r²SCAN+rVV10 predicts that a surface O atom (bonded to Mo of the adsorbate; 4.5 Å above the adsorbate-free surface's top heavy atom) beside reacted MoF6 (split into F5MoO (with O from the slab, on Zn) and F (on Zn)) on ZnO(10-10) (wurtzite, clean surface) (areal coverage of 0.75 per square nanometer) (remark: other products may be lower) has a bond length between surface O and adsorbate Mo of 1.66 Å. HSE06 hybrid DFT predicts that a defect pair of an oxygen-for-sulfur substitution and a vacancy on the molybdenum sublattice in 2H-molybdenum disulfide (2H, lattice fixed at experiment, q = -2, C1) (remark: the structure may be metastable in r2SCAN) has a length of the shortest O–Mo bond at the defect center of 1.887 Å. r²SCAN+rVV10 predicts that an O atom (in MoO2; bonded to Mo) of the adsorbed product of the step O-H* + O-MoO2Cl* → (O)2MoO2* + HCl (earlier: MoO2Cl2 binds at O-H and loses Cl as HCl) on hydroxylated monoclinic HfO2(-111) surface (2.3 terminal OH/nm², 2.3 bridging OH/nm²) (areal coverage of 0.76 per square nanometer) (remark: the product may have lower forms) has a length of the O–Mo bond of 1.68 Å and a vertical position with respect to the top non-H surface atom prior to adsorption of 2.4 Å.